Computed values

Task: estimate the DFT-r2SCAN result for Nb6MoCo (I4/mmm).
Answer: states at the Fermi level 0.68 per eV per atom

Task: estimate the DFT-r2SCAN result for Cr4As3 (Cm).
Answer: states at the Fermi level 0.36 per eV per atom

Q: What does DFT-r2SCAN give for Ca2Ni4GaSi3 (P-4m2)?
A: The states at the Fermi level is 0.57 per eV per atom.

Task: estimate the DFT-r2SCAN result for Sc2FeGa3 (P-1).
Answer: states at the Fermi level 0.53 per eV per atom

Q: What does DFT-r2SCAN give for Ca2Zn15Al2 (R-3m)?
A: The states at the Fermi level is 0.22 per eV per atom.

Task: estimate the DFT-r2SCAN result for La4Ir2Pd (C2/m).
Answer: states at the Fermi level 0.81 per eV per atom

Q: What does DFT-r2SCAN give for CaCo4Si6 (I-42m)?
A: The states at the Fermi level is 0.30 per eV per atom.

Task: estimate the DFT-r2SCAN result for NiPd14Sb (Amm2).
Answer: states at the Fermi level 1.08 per eV per atom

Task: estimate the DFT-r2SCAN result for La2MnGe4 (Amm2).
Answer: states at the Fermi level 0.37 per eV per atom

Q: What does DFT-r2SCAN give for AgIn4Bi (C2/m)?
A: The states at the Fermi level is 0.38 per eV per atom.

Task: estimate the DFT-r2SCAN result for Pt2InGe (Pbcm).
Answer: states at the Fermi level 0.34 per eV per atom

Task: estimate the DFT-r2SCAN result for Y3PtZn3Ge2 (P-62m).
Answer: states at the Fermi level 0.37 per eV per atom